DFT results

Compound; Space group; System; Method; Remark; Result
MgCoZn12; C2/m, no. 12; -; hybrid DFT (HSE06); doubtful: it includes the strain energy of another functional's geometry; formation energy from the elements 0.00 eV atom⁻¹
Sn2SSe3; P3m1; In substituting for Sn (site 1 of 4), 1 in 12; r2SCAN+rVV10; -; substitutional energy 0.45 eV
BaBiO3; R3, no. 146; selenium incorporated on the bismuth sublattice (site 2 of 2), sublattice concentration 1/8; mBEEF; -; "net spin magnetization integrated over the cell 0.999 μ_B; largest local magnetic moment (spin contribution) 0.178 μ_B"
Al2TaNbO8; P2, no. 3; -; DFT (PBEsol); -; "polycrystalline P-wave velocity 7.448 km s⁻¹; shear sound speed (polycrystalline) 3.972 km s⁻¹; Debye temperature from elastic wave velocities 612.4 K"
Cr2Pt9Cu; P4/mmm, no. 123; titanium incorporated on the chromium sublattice, sublattice concentration 1/8; DFT (r2SCAN); doubtful: it includes the strain energy of another functional's geometry; substitutional energy -2.65 eV
Hf3BSe3; P2_1/m, no. 11; -; DFT (LDA); -; average DOS within approximately ±0.4 eV of the Fermi level 0.255 states/eV per atom
WNi3Zn2; P4/mmm; (101) surface, 5.1 Å film; r2SCAN+SOC; -; average DOS within approximately ±0.2 eV of the Fermi level 0.732 states/eV per atom
MnFe3; P6_3/mmc, no. 194; (0001) face, 5.8 Å thin film; DFT (r2SCAN); -; "average DOS within approximately ±0.2 eV of the Fermi level 0.746 states/eV per atom; electron spin polarization in an energy window around EF -69.47 %; largest local magnetic moment (spin contribution) 3.976 μ_B"
HfZr6N7; C2/m; neutral Zr vacancy (site 1 of 3), 28-atom cell, from the pure elements; r2SCAN+D3(BJ)-ATM+SOC; doubtful: it includes the strain energy of another functional's geometry; E_f 2.89 eV
SiO2; R-3, no. 148; gallium incorporated on the silicon sublattice, doped with 8.33% gallium; DFT (r2SCAN); -; "net spin magnetization integrated over the cell 1 μ_B; largest local magnetic moment (spin contribution) 0.313 μ_B"
Sr2Pd2Ga; -; (100)-oriented film, approximately 10 Å thick, indexed in the ordered unit cell, with Ca on the outermost Sr sites; hybrid DFT (HSE06); -; calculated E_gap 0.00 eV
Y3PdAl3Si2; P-62m, no. 189; (10-10) face, 11.8 Å thin film; DFT (r2SCAN); -; average DOS within approximately ±0.2 eV of the Fermi level 0.261 states/eV per atom